{"formula": "Ti2Au3In3", "sg": "Amm2", "xc": "PBEsol", "density of states within about 0.2 eV of the Fermi level [states/eV per atom]": 0.656}
{"formula": "tetragonal ordered Hf0.5Zr0.5N", "sg": "P4/mmm, tetragonal", "case": "-0.5% uniaxial strain parallel to [110]", "xc": "LDA", "density of states within about 0.2 eV of the Fermi level [states/eV per atom]": 0.317, "mean Fermi velocity [10⁵ m/s]": 9.896}
{"formula": "rhombohedral C2In4Sn", "sg": "R3m, rhombohedral", "xc": "rev-vdW-DF2", "density of states within about 0.2 eV of the Fermi level [states/eV per atom]": 0.298}
{"formula": "hexagonal AsInLi2", "sg": "P63/mmc, hexagonal", "case": "2 GPa", "xc": "r2SCAN", "density of states within about 0.2 eV of the Fermi level [states/eV per atom]": 0.367}
{"formula": "orthorhombic Cu5Ir3", "sg": "Cmm2, orthorhombic", "case": "using the Ir3Co5 cell parameters", "xc": "PBEsol", "density of states within about 0.2 eV of the Fermi level [states/eV per atom]": 0.680}
{"formula": "orthorhombic Ti3Zn", "sg": "Pmm2, orthorhombic", "case": "biaxially strained by -1.5% in the (001) plane", "xc": "WC", "density of states within about 0.2 eV of the Fermi level [states/eV per atom]": 1.067, "mean Fermi velocity [10⁵ m/s]": 1.575, "energy relative to the unstrained cell [meV/atom]": 4.769, "mean in-plane stress, positive in tension [GPa]": -3.009}
{"formula": "fcc niobium metal", "xc": "LDA", "remark": "doubtful", "density of states within about 0.2 eV of the Fermi level [states/eV per atom]": 1.493}
{"formula": "tetragonal Co3FeMnNi3", "sg": "P-4m2, tetragonal", "case": "biaxially strained by +3.6% in the (001) plane", "xc": "PBEsol", "density of states within about 0.2 eV of the Fermi level [states/eV per atom]": 1.088, "spin polarisation near the Fermi level [%]": -10.63, "largest spin moment on one atom [μB]": 2.920, "energy relative to the unstrained cell [meV/atom]": 16.59, "mean in-plane stress, positive in tension [GPa]": 6.476}
{"formula": "D023 hafnium trialuminide", "case": "+1% uniaxial strain parallel to [001]", "xc": "LDA", "density of states within about 0.2 eV of the Fermi level [states/eV per atom]": 0.273}
{"formula": "trigonal Ga2NP", "sg": "P3m1, trigonal", "case": "biaxially strained by -3% in the (0001) plane", "xc": "revPBE", "density of states within about 0.2 eV of the Fermi level [states/eV per atom]": 0.094}
{"formula": "Ge2SiC", "sg": "Cm", "xc": "LDA", "remark": "doubtful: the k-mesh, or the interpolation on it, may be too coarse", "density of states within about 0.2 eV of the Fermi level [states/eV per atom]": 0.327}
{"formula": "orthorhombic NiRu3", "sg": "Pmmm, orthorhombic", "xc": "rev-vdW-DF2", "density of states within about 0.2 eV of the Fermi level [states/eV per atom]": 1.251, "mean Fermi velocity [10⁵ m/s]": 3.683}
{"formula": "LaRu3SiSb", "sg": "P-6m2", "case": "+1.6% uniaxial strain along [1-100]", "xc": "SCAN", "density of states within about 0.2 eV of the Fermi level [states/eV per atom]": 0.745}
{"formula": "TaRuP2", "sg": "Pmm2", "xc": "r2SCAN+rVV10", "density of states within about 0.2 eV of the Fermi level [states/eV per atom]": 0.466, "mean Fermi velocity [10⁵ m/s]": 4.146}
{"formula": "InGaAs2", "sg": "R-3m", "case": "on the lattice of InGaTe2", "xc": "LDA", "density of states within about 0.2 eV of the Fermi level [states/eV per atom]": 0.755, "mean Fermi velocity [10⁵ m/s]": 6.368}
{"formula": "tetragonal Co3Cu3MnNb", "sg": "P-4m2, tetragonal", "xc": "BLYP", "remark": "doubtful", "density of states within about 0.2 eV of the Fermi level [states/eV per atom]": 0.465, "spin polarisation near the Fermi level [%]": -33.36}
{"formula": "Li2CuGe", "sg": "F-43m", "xc": "WC", "density of states within about 0.2 eV of the Fermi level [states/eV per atom]": 0.269, "mean Fermi velocity [10⁵ m/s]": 9.101}
{"formula": "hexagonal C2SiW", "sg": "P63mc, hexagonal", "case": "-3% uniaxial strain parallel to [11-20]", "xc": "r2SCAN", "density of states within about 0.2 eV of the Fermi level [states/eV per atom]": 0.340}
{"formula": "rhombohedral zirconium(I) bromide (ZrBr)", "sg": "R-3m, rhombohedral", "xc": "PBE+D2", "remark": "doubtful", "density of states within about 0.2 eV of the Fermi level [states/eV per atom]": 0.199}
{"formula": "ScZrVMn", "sg": "Pmmm", "xc": "PW91", "remark": "not the ground state", "density of states within about 0.2 eV of the Fermi level [states/eV per atom]": 1.328, "mean Fermi velocity [10⁵ m/s]": 2.480, "spin polarisation near the Fermi level [%]": -37.82, "largest spin moment on one atom [μB]": 1.871}
{"formula": "tetragonal zirconium trialuminide", "case": "biaxially strained by +2% in the (001) plane", "xc": "PBEsol", "density of states within about 0.2 eV of the Fermi level [states/eV per atom]": 0.290, "energy relative to the unstrained cell [meV/atom]": 10.75, "mean in-plane stress, positive in tension [GPa]": 4.784}
{"formula": "tetragonal FeNi3Pd3Pt", "sg": "P-4m2, tetragonal", "case": "using the FeCo3PtNi3 cell parameters", "xc": "PBE", "density of states within about 0.2 eV of the Fermi level [states/eV per atom]": 0.991, "spin polarisation near the Fermi level [%]": -41.58, "largest spin moment on one atom [μB]": 2.856}
{"formula": "monoclinic ordered Zr0.4Ti0.6N", "sg": "C2/m, monoclinic", "case": "+3% uniaxial strain parallel to [001]", "xc": "PBEsol", "density of states within about 0.2 eV of the Fermi level [states/eV per atom]": 0.403, "energy relative to the unstrained cell [meV/atom]": 10.30, "uniaxial stress, positive in tension [GPa]": 10.79}
{"formula": "rhombohedral AlAsBiSb", "sg": "R3m, rhombohedral", "xc": "PBE", "density of states within about 0.2 eV of the Fermi level [states/eV per atom]": 0.516, "mean Fermi velocity [10⁵ m/s]": 8.065}
{"formula": "HfSnTe4", "sg": "P2/m", "xc": "rSCAN", "density of states within about 0.2 eV of the Fermi level [states/eV per atom]": 0.367}
{"formula": "cubic AgLi3", "sg": "Fm-3m, cubic", "xc": "r2SCAN", "density of states within about 0.2 eV of the Fermi level [states/eV per atom]": 0.342, "mean Fermi velocity [10⁵ m/s]": 8.283}
{"formula": "monoclinic Fe3Ni2Pd", "sg": "C2/m, monoclinic", "case": "biaxially strained by -1% in the (001) plane", "xc": "PBEsol", "density of states within about 0.2 eV of the Fermi level [states/eV per atom]": 0.839, "spin polarisation near the Fermi level [%]": -53.40, "largest spin moment on one atom [μB]": 2.691, "energy relative to the unstrained cell [meV/atom]": 2.487, "mean in-plane stress, positive in tension [GPa]": -3.365}
{"formula": "WMo3N2", "sg": "Imm2", "case": "-0.8% biaxial strain in the (100) plane", "xc": "PBE", "density of states within about 0.2 eV of the Fermi level [states/eV per atom]": 0.566, "energy relative to the unstrained cell [meV/atom]": 3.210, "mean in-plane stress, positive in tension [GPa]": -5.141}
{"formula": "tetragonal GeLaNi2Sn", "sg": "I4mm, tetragonal", "xc": "PBE", "density of states within about 0.2 eV of the Fermi level [states/eV per atom]": 0.794}
{"formula": "orthorhombic LiNbOS", "sg": "Pmm2, orthorhombic", "case": "-2.4% uniaxial strain parallel to [100]", "xc": "r2SCAN", "density of states within about 0.2 eV of the Fermi level [states/eV per atom]": 0.279, "mean Fermi velocity [10⁵ m/s]": 2.885}
{"formula": "tetragonal NbO6Sr2Ti", "sg": "P4/mmm, tetragonal", "case": "biaxially strained by -3% in the (001) plane, cell otherwise fixed", "xc": "PBE", "density of states within about 0.2 eV of the Fermi level [states/eV per atom]": 0.186, "energy relative to the unstrained cell [meV/atom]": 34.42, "mean in-plane stress, positive in tension [GPa]": -15.32}
{"formula": "tetragonal Al2CuNi", "sg": "P4/mmm, tetragonal", "xc": "revPBE", "density of states within about 0.2 eV of the Fermi level [states/eV per atom]": 0.228, "mean Fermi velocity [10⁵ m/s]": 9.165, "shear modulus (Hill average) [GPa]": 60.47, "Young's modulus (Hill average) [GPa]": 157.9, "elastic constant C11 [GPa]": 176.4, "elastic constant C12 [GPa]": 116.1}